Formula & Symmetry & Functional & Calculated minimum direct energy gap less the fundamental gap with the dielectric-dependent range-separated hybrid DD-RSH-CAM [eV] \\
\hline
ZnBe$_3$Te$_4$ & R3m & DD-RSH-CAM with spin-orbit coupling & 0.88 \\
BaCaSi & Pnma & DD-RSH-CAM with spin-orbit coupling & 0.00 \\